We ran r2SCAN+rVV10 on the reaction SiH3Me → SiH2Me* + H* (opening one of the surface's Si-Si bonds; SiH3Me = methylsilane) on silicon (100) surface, 2×1 dimer reconstruction, with one hydrogen atom on each dimer atom (lateral cell area: 1.18 nm²) and found that its length of the new Si-Si bond in the product is 2.36 Å and its H–Si bond length of the newly formed bond in the product is 1.49 Å. We ran r2SCAN+rVV10 on the reaction Si2H6(g) → SiH3* + SiH3* (dissociative adsorption; SiH3 goes to the Si atom and SiH3 to the Ge atom) at two neighbouring rebonded atoms at a step's foot (bare Si and bare Ge) on otherwise hydrogen-terminated Si(001) 2x1 surface with rebonded SB-type steps (4.73 nm² slab cell) and found that its r(Si-Si), bond formed, in the product geometry is 2.34 Å and its length of the newly formed Si-Ge bond in the product is 2.38 Å.